[PBEsol + Boltzmann transport] TiRuP (space group P-62m) (remark: the same calculation in r2SCAN missed its lab check; the phonons aren't converged; the lattice has imaginary phonons at 295 K in one or more functionals; the mean free path is too short for Boltzmann transport to be reliable): phonon-limited electrical resistivity along a at 673 K = 847 μΩ·cm, electrical resistivity due to phonon scattering at 673 K, current along c = 248 μΩ·cm, direction-averaged phonon-limited resistivity at 673 K = 469 μΩ·cm